First-principles data

We ran TM on CKN [R3m, #160] (at a pressure of 10 GPa) and found that its calculated VBM–CBM gap is 4.38 eV.

We ran GGA-PBEsol on Ag2Al3NbW2 [Pmm2, #25] (at a pressure of 3 GPa) and found that its calculated VBM–CBM gap is 0.00 eV.

We ran B3PW91 on FrNa2LiCu2P2 [C2/m] (at 1 GPa) and found that its calculated VBM–CBM gap is 1.66 eV.

When Pb2Li2STeF2 [P4mm] (on the lattice of Ba2Li2STeF2) is calculated with HSE, the calculated VBM–CBM gap is 1.55 eV.

When In3Sb2As [I4/mmm] (-0.8% uniaxial strain along [110]) is calculated with HSE, the calculated VBM–CBM gap is 0.00 eV.

We ran r²SCAN on Hf3TiTa4Si4 [Amm2] (-3% uniaxial strain along [010], other dimensions held) and found that its calculated VBM–CBM gap is 0.00 eV.

When V2PdNi3 [P4/mmm] is calculated with r²SCAN, the calculated VBM–CBM gap is 0.00 eV.

When C20H18 [C2, #5] (ε_biax = +2.4% in the (001) plane) is calculated with B1WC, the calculated VBM–CBM gap is 4.04 eV.